CoPt3(110) surface (#123), d_slab = 7.7 Å by r2SCAN → workfunction 5.31 eV
dititanium nitride (Ti2N) (#162), (10-11) face, d_slab = 6.5 Å by r2SCAN → workfunction 2.93 eV
V3Mn2Co (P4/mmm), (110) surface, 8.1 Å film by PBEsol → workfunction 4.78 eV
CoAgCu5 (R3m), (11-20) surface, 3.9 Å film by r2SCAN → workfunction 4.38 eV
Sr4ZnIn, film with its surfaces parallel to the (110) planes, with a thickness of about 8 Å by optB88-vdW → workfunction 2.95 eV
Nb2WCN2 (P-6m2), (11-20) surface, 5.9 Å film by r²SCAN+SOC → workfunction 4.26 eV
Nb3Al2C (P4132), (001) surface, 7.1 Å film by MVS → workfunction 3.94 eV
ordered Mg0.5Zn0.5Zr2(110) surface (#123), d_slab = 8.9 Å by HSE06 → workfunction 3.76 eV